HfPtO4 (Cmmm), temperature: 300, grain: 20
functional: Boltzmann equation in PET-MAD, on a structure that the potential relaxed and DFT didn't
share of the lattice thermal conductivity that is tunnelling between modes at 300 K by the Boltzmann equation in a learned potential: 0.0 %
share of the heat-carrying phonons' scattering that is by four-phonon collisions at 300 K by the Boltzmann equation in a learned potential: 5 %
free path beyond which half of the heat is carried at 300 K by the Boltzmann equation in a learned potential: 108.0 nm
mean lattice thermal conductivity in grains of 20 nm at 300 K by the Boltzmann equation in a learned potential: 10.09 W/(m K)

TaCs2SbO2 (Cmc2_1), temperature: 300
functional: Boltzmann equation in PET-MAD, on a structure that the potential relaxed and DFT didn't
share of the lattice thermal conductivity that is tunnelling between modes at 300 K by the Boltzmann equation in a learned potential: 17 %
share of the heat-carrying phonons' scattering that is by four-phonon collisions at 300 K by the Boltzmann equation in a learned potential: 27 %
free path beyond which half of the heat is carried at 300 K by the Boltzmann equation in a learned potential: 7.7 nm

LuNaGe (F-43m), temperature: 300, grain: 50
functional: Boltzmann equation in PET-MAD, on a structure that the potential relaxed and DFT didn't
share of the lattice thermal conductivity that is tunnelling between modes at 300 K by the Boltzmann equation in a learned potential: 1 %
share of the heat-carrying phonons' scattering that is by four-phonon collisions at 300 K by the Boltzmann equation in a learned potential: 14 %
free path beyond which half of the heat is carried at 300 K by the Boltzmann equation in a learned potential: 624.4 nm
mean lattice thermal conductivity in grains of 50 nm at 300 K by the Boltzmann equation in a learned potential: 2.43 W/(m K)

ordered K1.5Na1.5As (P-3m1), temperature: 300
functional: Boltzmann equation in PET-MAD, on a structure that the potential relaxed and DFT didn't
share of the lattice thermal conductivity that is tunnelling between modes at 300 K by the Boltzmann equation in a learned potential: 30 %
share of the heat-carrying phonons' scattering that is by four-phonon collisions at 300 K by the Boltzmann equation in a learned potential: 15 %
free path beyond which half of the heat is carried at 300 K by the Boltzmann equation in a learned potential: 7.3 nm

B1 YN, temperature: 300
functional: Boltzmann equation in PET-MAD, on a structure that the potential relaxed and DFT didn't
share of the lattice thermal conductivity that is tunnelling between modes at 300 K by the Boltzmann equation in a learned potential: 1 %
share of the heat-carrying phonons' scattering that is by four-phonon collisions at 300 K by the Boltzmann equation in a learned potential: 8 %
free path beyond which half of the heat is carried at 300 K by the Boltzmann equation in a learned potential: 35.7 nm

Ti2Ru3Sb2 (R3m), temperature: 300
functional: Boltzmann equation in PET-OMAD, on a structure that the potential relaxed and DFT didn't
share of the lattice thermal conductivity that is tunnelling between modes at 300 K by the Boltzmann equation in a learned potential: 1 %
share of the heat-carrying phonons' scattering that is by four-phonon collisions at 300 K by the Boltzmann equation in a learned potential: 3 %
free path beyond which half of the heat is carried at 300 K by the Boltzmann equation in a learned potential: 46.1 nm

NiCs2P2 (Cmcm), temperature: 300
functional: Boltzmann equation in PET-MAD, on a structure that the potential relaxed and DFT didn't
share of the lattice thermal conductivity that is tunnelling between modes at 300 K by the Boltzmann equation in a learned potential: 9 %
share of the heat-carrying phonons' scattering that is by four-phonon collisions at 300 K by the Boltzmann equation in a learned potential: 12 %
free path beyond which half of the heat is carried at 300 K by the Boltzmann equation in a learned potential: 8.5 nm

La2O2Te (I4/mmm), temperature: 300
functional: Boltzmann equation in PET-MAD, on a structure that the potential relaxed and DFT didn't
share of the lattice thermal conductivity that is tunnelling between modes at 300 K by the Boltzmann equation in a learned potential: 1 %
share of the heat-carrying phonons' scattering that is by four-phonon collisions at 300 K by the Boltzmann equation in a learned potential: 11 %
free path beyond which half of the heat is carried at 300 K by the Boltzmann equation in a learned potential: 34.4 nm

CdBa2P2 (Cmc2_1), temperature: 300
functional: Boltzmann equation in PET-MAD, on a structure that the potential relaxed and DFT didn't
share of the lattice thermal conductivity that is tunnelling between modes at 300 K by the Boltzmann equation in a learned potential: 5 %
share of the heat-carrying phonons' scattering that is by four-phonon collisions at 300 K by the Boltzmann equation in a learned potential: 10 %
free path beyond which half of the heat is carried at 300 K by the Boltzmann equation in a learned potential: 23.2 nm

Ta3YS6 (R32), temperature: 300
functional: Boltzmann equation in PET-MAD, on a structure that the potential relaxed and DFT didn't
share of the lattice thermal conductivity that is tunnelling between modes at 300 K by the Boltzmann equation in a learned potential: 1 %
share of the heat-carrying phonons' scattering that is by four-phonon collisions at 300 K by the Boltzmann equation in a learned potential: 18 %
free path beyond which half of the heat is carried at 300 K by the Boltzmann equation in a learned potential: 74.9 nm

Hg2CdTe2Br2 (I212121), temperature: 300
functional: Boltzmann equation in PET-MAD, on a structure that the potential relaxed and DFT didn't
share of the lattice thermal conductivity that is tunnelling between modes at 300 K by the Boltzmann equation in a learned potential: 29 %
share of the heat-carrying phonons' scattering that is by four-phonon collisions at 300 K by the Boltzmann equation in a learned potential: 22 %
free path beyond which half of the heat is carried at 300 K by the Boltzmann equation in a learned potential: 15.8 nm

ZrCeBa2O6 (C2/m), temperature: 300
functional: Boltzmann equation in PET-OMat, on a structure that the potential relaxed and DFT didn't
share of the lattice thermal conductivity that is tunnelling between modes at 300 K by the Boltzmann equation in a learned potential: 28 %
share of the heat-carrying phonons' scattering that is by four-phonon collisions at 300 K by the Boltzmann equation in a learned potential: 18 %
free path beyond which half of the heat is carried at 300 K by the Boltzmann equation in a learned potential: 2.6 nm

Ga2BaSe4 (Cccm), temperature: 300
functional: Boltzmann equation in PET-MAD, on a structure that the potential relaxed and DFT didn't
share of the lattice thermal conductivity that is tunnelling between modes at 300 K by the Boltzmann equation in a learned potential: 4 %
share of the heat-carrying phonons' scattering that is by four-phonon collisions at 300 K by the Boltzmann equation in a learned potential: 9 %
free path beyond which half of the heat is carried at 300 K by the Boltzmann equation in a learned potential: 22.5 nm

ReNaN2 (P6_3/mmc), temperature: 300
functional: Boltzmann equation in PET-MAD, on a structure that the potential relaxed and DFT didn't
share of the lattice thermal conductivity that is tunnelling between modes at 300 K by the Boltzmann equation in a learned potential: 0.0 %
share of the heat-carrying phonons' scattering that is by four-phonon collisions at 300 K by the Boltzmann equation in a learned potential: 8 %
free path beyond which half of the heat is carried at 300 K by the Boltzmann equation in a learned potential: 114.4 nm

NaBF4 (I41/a), temperature: 300
functional: Boltzmann equation in PET-MAD, on a structure that the potential relaxed and DFT didn't
share of the lattice thermal conductivity that is tunnelling between modes at 300 K by the Boltzmann equation in a learned potential: 40 %
share of the heat-carrying phonons' scattering that is by four-phonon collisions at 300 K by the Boltzmann equation in a learned potential: 24 %
free path beyond which half of the heat is carried at 300 K by the Boltzmann equation in a learned potential: 1.5 nm

Ce2N2S (P6_3/mmc), temperature: 300
functional: Boltzmann equation in PET-OMat, on a structure that the potential relaxed and DFT didn't
share of the lattice thermal conductivity that is tunnelling between modes at 300 K by the Boltzmann equation in a learned potential: 1 %
share of the heat-carrying phonons' scattering that is by four-phonon collisions at 300 K by the Boltzmann equation in a learned potential: 4 %
free path beyond which half of the heat is carried at 300 K by the Boltzmann equation in a learned potential: 32.5 nm

CuScS2 (P3m1), temperature: 300
functional: Boltzmann equation in PET-MAD, on a structure that the potential relaxed and DFT didn't
share of the lattice thermal conductivity that is tunnelling between modes at 300 K by the Boltzmann equation in a learned potential: 3 %
share of the heat-carrying phonons' scattering that is by four-phonon collisions at 300 K by the Boltzmann equation in a learned potential: 11 %
free path beyond which half of the heat is carried at 300 K by the Boltzmann equation in a learned potential: 46.5 nm

Rb2S (Fm-3m), temperature: 300
functional: Boltzmann equation in PET-MAD, on a structure that the potential relaxed and DFT didn't
share of the lattice thermal conductivity that is tunnelling between modes at 300 K by the Boltzmann equation in a learned potential: 3 %
share of the heat-carrying phonons' scattering that is by four-phonon collisions at 300 K by the Boltzmann equation in a learned potential: 18 %
free path beyond which half of the heat is carried at 300 K by the Boltzmann equation in a learned potential: 31.6 nm

KGaSnO4 (Pmmn), temperature: 300
functional: Boltzmann equation in PET-MAD, on a structure that the potential relaxed and DFT didn't
share of the lattice thermal conductivity that is tunnelling between modes at 300 K by the Boltzmann equation in a learned potential: 9 %
share of the heat-carrying phonons' scattering that is by four-phonon collisions at 300 K by the Boltzmann equation in a learned potential: 4 %
free path beyond which half of the heat is carried at 300 K by the Boltzmann equation in a learned potential: 17.1 nm

Sr2LaSbO6 (P21/c), temperature: 300
functional: Boltzmann equation in PET-MAD, on a structure that the potential relaxed and DFT didn't
share of the lattice thermal conductivity that is tunnelling between modes at 300 K by the Boltzmann equation in a learned potential: 21 %
share of the heat-carrying phonons' scattering that is by four-phonon collisions at 300 K by the Boltzmann equation in a learned potential: 8 %
free path beyond which half of the heat is carried at 300 K by the Boltzmann equation in a learned potential: 11.0 nm

K3Na2ThP3 (C2/m), temperature: 300
functional: Boltzmann equation in PET-MAD, on a structure that the potential relaxed and DFT didn't
share of the lattice thermal conductivity that is tunnelling between modes at 300 K by the Boltzmann equation in a learned potential: 33 %
share of the heat-carrying phonons' scattering that is by four-phonon collisions at 300 K by the Boltzmann equation in a learned potential: 16 %
free path beyond which half of the heat is carried at 300 K by the Boltzmann equation in a learned potential: 6.7 nm

Co2ZnO4 (P2/m), temperature: 300
functional: Boltzmann equation in PET-MAD, on a structure that the potential relaxed and DFT didn't
share of the lattice thermal conductivity that is tunnelling between modes at 300 K by the Boltzmann equation in a learned potential: 2 %
share of the heat-carrying phonons' scattering that is by four-phonon collisions at 300 K by the Boltzmann equation in a learned potential: 11 %
free path beyond which half of the heat is carried at 300 K by the Boltzmann equation in a learned potential: 9.6 nm

TiPN3 (Amm2), temperature: 300
functional: Boltzmann equation in PET-MAD, on a structure that the potential relaxed and DFT didn't
share of the lattice thermal conductivity that is tunnelling between modes at 300 K by the Boltzmann equation in a learned potential: 1 %
share of the heat-carrying phonons' scattering that is by four-phonon collisions at 300 K by the Boltzmann equation in a learned potential: 8 %
free path beyond which half of the heat is carried at 300 K by the Boltzmann equation in a learned potential: 24.3 nm

Sm2ONBr (P-3m1), temperature: 300
functional: Boltzmann equation in PET-OMat, on a structure that the potential relaxed and DFT didn't
share of the lattice thermal conductivity that is tunnelling between modes at 300 K by the Boltzmann equation in a learned potential: 2 %
share of the heat-carrying phonons' scattering that is by four-phonon collisions at 300 K by the Boltzmann equation in a learned potential: 15 %
free path beyond which half of the heat is carried at 300 K by the Boltzmann equation in a learned potential: 27.2 nm

Hg3AgCsO4 (P2/c), temperature: 300
functional: Boltzmann equation in PET-MAD, on a structure that the potential relaxed and DFT didn't
share of the lattice thermal conductivity that is tunnelling between modes at 300 K by the Boltzmann equation in a learned potential: 34 %
share of the heat-carrying phonons' scattering that is by four-phonon collisions at 300 K by the Boltzmann equation in a learned potential: 22 %
free path beyond which half of the heat is carried at 300 K by the Boltzmann equation in a learned potential: 2.5 nm

PbGa2O4 (Ama2), temperature: 300
functional: Boltzmann equation in PET-MAD, on a structure that the potential relaxed and DFT didn't
share of the lattice thermal conductivity that is tunnelling between modes at 300 K by the Boltzmann equation in a learned potential: 22 %
share of the heat-carrying phonons' scattering that is by four-phonon collisions at 300 K by the Boltzmann equation in a learned potential: 27 %
free path beyond which half of the heat is carried at 300 K by the Boltzmann equation in a learned potential: 5.5 nm

AlNa3P2 (Ibam), temperature: 300
functional: Boltzmann equation in PET-MAD, on a structure that the potential relaxed and DFT didn't
share of the lattice thermal conductivity that is tunnelling between modes at 300 K by the Boltzmann equation in a learned potential: 22 %
share of the heat-carrying phonons' scattering that is by four-phonon collisions at 300 K by the Boltzmann equation in a learned potential: 16 %
free path beyond which half of the heat is carried at 300 K by the Boltzmann equation in a learned potential: 3.5 nm

2H-BaNiO3 (P63/mmc), temperature: 300
functional: Boltzmann equation in PET-MAD, on a structure that the potential relaxed and DFT didn't
share of the lattice thermal conductivity that is tunnelling between modes at 300 K by the Boltzmann equation in a learned potential: 1 %
share of the heat-carrying phonons' scattering that is by four-phonon collisions at 300 K by the Boltzmann equation in a learned potential: 11 %
free path beyond which half of the heat is carried at 300 K by the Boltzmann equation in a learned potential: 26.9 nm

NaAlGeO4 (Pnma), temperature: 300
functional: Boltzmann equation in PET-MAD, on a structure that the potential relaxed and DFT didn't
share of the lattice thermal conductivity that is tunnelling between modes at 300 K by the Boltzmann equation in a learned potential: 9 %
share of the heat-carrying phonons' scattering that is by four-phonon collisions at 300 K by the Boltzmann equation in a learned potential: 4 %
free path beyond which half of the heat is carried at 300 K by the Boltzmann equation in a learned potential: 16.6 nm

K3InP2 (Pccm), temperature: 300
functional: Boltzmann equation in PET-MAD, on a structure that the potential relaxed and DFT didn't
share of the lattice thermal conductivity that is tunnelling between modes at 300 K by the Boltzmann equation in a learned potential: 15 %
share of the heat-carrying phonons' scattering that is by four-phonon collisions at 300 K by the Boltzmann equation in a learned potential: 12 %
free path beyond which half of the heat is carried at 300 K by the Boltzmann equation in a learned potential: 8.1 nm

AuCo2NaO4 (P-6m2), temperature: 300
functional: Boltzmann equation in PET-OMat, on a structure that the potential relaxed and DFT didn't
share of the lattice thermal conductivity that is tunnelling between modes at 300 K by the Boltzmann equation in a learned potential: 1 %
share of the heat-carrying phonons' scattering that is by four-phonon collisions at 300 K by the Boltzmann equation in a learned potential: 12 %
free path beyond which half of the heat is carried at 300 K by the Boltzmann equation in a learned potential: 34.4 nm

MgB8O6 (C2/m), temperature: 300
functional: Boltzmann equation in PET-MAD, on a structure that the potential relaxed and DFT didn't
share of the lattice thermal conductivity that is tunnelling between modes at 300 K by the Boltzmann equation in a learned potential: 1 %
share of the heat-carrying phonons' scattering that is by four-phonon collisions at 300 K by the Boltzmann equation in a learned potential: 7 %
free path beyond which half of the heat is carried at 300 K by the Boltzmann equation in a learned potential: 58.9 nm